Computed values

compound  symmetry  system  method  calculated bandgap [eV]
SnRhTe  P21/c, #14  (010) surface plane, 9.9 Å film  HSE06  0.0